First-principles data

Calculations on a surface O atom (bonded to 2 Al, and to Zn of the adsorbate; accepting an H bond from O; 0.1 Å below the adsorbate-free surface's top heavy atom) beside the adsorbed product of the step O-H* + ZnEt2 → O-ZnEt* + C2H6 on α-Al2O3 (0001) (hydroxylated, bridging OH: 15.3 nm⁻²) (θ = 0.73 nm⁻²) with r2SCAN+rVV10 (remark: the product may have lower forms) yield a shortest O–Al bond length of 1.77 Å, a longest O–Al bond of 1.87 Å, a d(O–Zn_ads) of 1.85 Å and a r(H···A) as hydrogen-bond acceptor from O–H of 2.04 Å.